Simulation summary

| formula | system | theory | remark | E_ads (negative for stable adsorption) [eV] |
|---|---|---|---|---|
| adsorbed SiH2I2 on β-Si3N4(0001) with surface densities of 6.0 nm⁻² OH and 6.0 nm⁻² NH | undissociated, 0.67 molecules/nm² | RPBE-D3//r2SCAN+rVV10 | not checked against measurements; the surface is metastable, as it has a lower form | -0.47 |